* orthorhombic GeNi(010) surface (No. 62), 3.4 Å thick film: DFT-LDA density of states within about 0.4 eV of the Fermi level 0.652 states/eV per atom
* Fe2P-type Ni<sub>2</sub>P, point defect V<sub>Ni</sub><sup>0</sup> (4-fold site), 27-atom simulation cell: DFT (PBEsol) density of states within about 0.4 eV of the Fermi level 0.541 states/eV per atom
* Co<sub>6</sub>MoW (No. 187), point defect Ni<sub>Co</sub> (site 1 of 2), dopant: Ni, 5.56%: DFT (PBE) density of states within about 0.4 eV of the Fermi level 0.910 states/eV per atom, spin polarisation near the Fermi level -5.52 %, net spin moment of the cell 4.713 μB, largest spin moment on one atom 0.393 μB
* Al<sub>5</sub>Au<sub>4</sub>Ga<sub>3</sub> (No. 215), point defect Ga<sub>Au</sub><sup>0</sup>, 24-atom simulation cell: PBE+D3(BJ) density of states within about 0.4 eV of the Fermi level 0.298 states/eV per atom
* MnTe (P-3m1): DFT-LDA density of states within about 0.4 eV of the Fermi level 0.356 states/eV per atom, largest spin moment on one atom 4.178 μB [lab value: MnTe (NiAs type, P63/mmc): ordered moment 5 μB (for Mn)]
* Mo<sub>3</sub>W<sub>5</sub> (No. 12), point defect Re<sub>Mo</sub> (next to 4 Mo and 4 W), dopant: Re, 16.7%: r2SCAN meta-GGA density of states within about 0.4 eV of the Fermi level 0.497 states/eV per atom
* Hf<sub>3</sub>N<sub>4</sub>Zr (No. 65), point defect V<sub>Zr</sub><sup>0</sup>, 32-atom supercell under +0.75% (001) biaxial strain ({110} of the parent cubic lattice): DFT (PBEsol) density of states within about 0.4 eV of the Fermi level 0.265 states/eV per atom
* Pt<sub>5</sub>S<sub>2</sub>Se<sub>8</sub> (No. 1), vanadium substitutional on Pt (site 1 of 5), on 1 of 10 sublattice sites: rVV10 density of states within about 0.4 eV of the Fermi level 0.302 states/eV per atom, spin polarisation near the Fermi level 31.34 %, net spin moment of the cell 1.532 μB, largest spin moment on one atom 1.369 μB
* rock-salt AlAs, point defect As<sub>Al</sub><sup>0</sup>, 54-atom simulation cell: r2SCAN meta-GGA density of states within about 0.4 eV of the Fermi level 0.327 states/eV per atom
* Zr2CS MAX phase (P63/mmc), neutral Zr vacancy, 32-atom cell: DFT-LDA density of states within about 0.4 eV of the Fermi level 0.256 states/eV per atom
* HfN<sub>5</sub>TiZr<sub>3</sub> (No. 160), point defect C<sub>N</sub> (site 1 of 5), dopant: C, 20%: r2SCAN meta-GGA density of states within about 0.4 eV of the Fermi level 0.314 states/eV per atom
* bcc In: r2SCAN meta-GGA density of states within about 0.4 eV of the Fermi level 0.437 states/eV per atom
* Cr3Si-type AlNb<sub>3</sub>: LDA (VWN) density of states within about 0.4 eV of the Fermi level 1.270 states/eV per atom
* AlGaPSb (No. 160): RPBE (remark: doubtful) density of states within about 0.4 eV of the Fermi level 0.044 states/eV per atom
* MoSiTi (No. 46): r²SCAN+D3(BJ)-ATM density of states within about 0.4 eV of the Fermi level 0.699 states/eV per atom
* hafnium niobium oxide HfNbO₄ (P2₁/c, monoclinic): DFT-LDA (remark: doubtful) density of states within about 0.4 eV of the Fermi level 0.523 states/eV per atom
* La2AuAgAl6 (P4mm): DFT (PBEsol) density of states within about 0.4 eV of the Fermi level 0.286 states/eV per atom
* CGeSi<sub>2</sub> (No. 156), point defect B<sub>C</sub> (site 2 of 2), dopant: B, 25%: GFN1-xTB (tight binding) density of states within about 0.4 eV of the Fermi level 0.164 states/eV per atom
* AgCuAl2 (R3m), Au substituting for Cu, 11.1% Au: DFT (PBE) density of states within about 0.4 eV of the Fermi level 0.319 states/eV per atom
* CGe<sub>4</sub>Si<sub>3</sub>Sn<sub>2</sub> (No. 44): DFT (PBE) density of states within about 0.4 eV of the Fermi level 0.146 states/eV per atom
* Ru2ZnGe (P4/mmm), neutral Zn-on-Ge antisite, 32-atom cell: DFT (PBEsol) density of states within about 0.4 eV of the Fermi level 0.938 states/eV per atom
* OsPt4 (R-3m), neutral Os vacancy, 35-atom cell: r²SCAN+SOC density of states within about 0.4 eV of the Fermi level 1.065 states/eV per atom
* Mo<sub>4</sub>NbP<sub>6</sub>Ta (No. 8), point defect Sb<sub>P</sub> (site 2 of 3), on 1 of 12 sublattice sites: r2SCAN meta-GGA density of states within about 0.4 eV of the Fermi level 0.423 states/eV per atom
* LaRu<sub>3</sub>Si<sub>2</sub> (No. 191), point defect Ga<sub>Si</sub>, dopant: Ga, 8.33%: DFT (PBE) density of states within about 0.4 eV of the Fermi level 0.816 states/eV per atom